Crystal  System  Functional  Remark  pre-reaction adsorption energy (negative = favorable) [eV]  Energy of the product state with respect to the non-interacting reactants [eV]
amorphous SiO$_2$ slab carrying 4.1 F atoms per nm² of surface  etch step (*O)2SiF2 + ClF3(g) → (*O)SiF3 + *OClF2 (ClF3 breaking the Si-O back bond), attack on the 1.61 Å bond of the Si with pre-reaction bonds to F (1.56, 1.58 Å) and O (1.60, 1.61 Å), in a cell of 1.45 nm²  r2SCAN+rVV10  not checked against measurements; one patch of a glass that a learned potential made; one site of one small amorphous model; the surface is metastable, as it has a lower form  -0.54  -0.24